DFT results

Compound & Symmetry & Case & Method & Remark & Result \\
\hline
theta-alumina & - & (N$_\text{O}$ + Ga$_\text{Al}$) complex, spin-1/2 center with net charge 0 and roughly C1 symmetry, on the aluminum site surrounded by 4 O at 1.77 Å on average and the oxygen site surrounded by 3 Al at 1.79 Å on average & r²SCAN on HSE06 geometries & - & N↑ − N↓ summed over all Al atoms -0.01 electrons; N↑ − N↓ summed over all Ga atoms 0.00 electrons; N↑ − N↓ summed over all N atoms 0.84 electrons; N↑ − N↓ summed over all O atoms 0.16 electrons \\
m-zirconia & - & (Ta$_\text{Zr}$ + Al$_\text{Zr}$) complex, q = -1, S = 1/2, approximately C1 symmetry & PBEsol on HSE06 geometries & - & N↑ − N↓ summed over all Al atoms 0.00 electrons; N↑ − N↓ summed over all O atoms 0.28 electrons; N↑ − N↓ summed over all Ta atoms 0.44 electrons; N↑ − N↓ summed over all Zr atoms 0.27 electrons \\
wurtzite AlN & P63mc & C on N's site next to C on N's site, charge -1, spin 1/2, about Cs symmetry & HSE06 & - & N↑ − N↓ summed over all Al atoms 0.14 electrons; N↑ − N↓ summed over all C atoms 0.74 electrons; N↑ − N↓ summed over all N atoms 0.11 electrons \\
ordered Hf$_{0.5}$Zr$_{0.5}$O$_2$ & Pc & (H$_\text{i}$ + Al$_\text{Hf}$) complex, polar orthorhombic phase, alternating Hf/Zr (001) layers, charge state +1, S = 1/2, approximately C1 symmetry & HSE06 & a lower, rearranged state exists & N↑ − N↓ summed over all Al atoms -0.01 electrons; N↑ − N↓ summed over all H atoms 0.00 electrons; N↑ − N↓ summed over all Hf atoms -0.02 electrons; N↑ − N↓ summed over all O atoms 1.03 electrons; N↑ − N↓ summed over all Zr atoms -0.01 electrons \\
magnesium oxide (MgO) & - & (Vac$_\text{Mg}$ + Al$_\text{Mg}$) complex, q = +1, S = 1, near-C2v point group & DD-PBE0 on HSE06 geometries & - & N↑ − N↓ summed over all Al atoms 0.00 electrons; N↑ − N↓ summed over all Mg atoms -0.02 electrons; N↑ − N↓ summed over all O atoms 2.02 electrons \\
4H-silicon carbide & P6$_3$mc & (Be$_\text{Si}$ + Al$_\text{Si}$) complex, 4H polytype, Si(h) and Si(k) sites, q = 0, S = 1/2, symmetry ~Cs & r²SCAN on HSE06 geometries & the ground state is unsure; may be spin-contaminated & N↑ − N↓ summed over all Al atoms 0.00 electrons; N↑ − N↓ summed over all Be atoms 0.07 electrons; N↑ − N↓ summed over all C atoms 0.90 electrons; N↑ − N↓ summed over all Si atoms 0.04 electrons \\
bixbyite In2O3 & Ia-3 & Al on In's site next to Mo on In's site, charge +2, spin 1/2, on the In site with 6 O at a mean 2.18 Å and the In site with 6 O at a mean 2.19 Å, about C1 symmetry & PBEsol on HSE06 geometries & - & N↑ − N↓ summed over all Al atoms 0.00 electrons; N↑ − N↓ summed over all In atoms 0.10 electrons; N↑ − N↓ summed over all Mo atoms 0.65 electrons; N↑ − N↓ summed over all O atoms 0.25 electrons \\
rutile SnO2 & P42/mnm & Al on Sn's site next to F on O's site, charge +1, spin 1/2, about Cs symmetry & PBEsol on HSE06 geometries & - & N↑ − N↓ summed over all Al atoms -0.01 electrons; N↑ − N↓ summed over all F atoms 0.00 electrons; N↑ − N↓ summed over all O atoms 1.03 electrons; N↑ − N↓ summed over all Sn atoms -0.03 electrons \\